Computed values

crystal  symmetry  system  theory  average DOS within approximately ±0.2 eV of the Fermi level [states/eV per atom]
Si<sub>2</sub>CGe(11-20) slab  R3m  5.3 Å film  PBEsol  0.465
ordered HgS<sub>0.5</sub>Te<sub>0.5</sub>  R3m  -  r2SCAN  0.063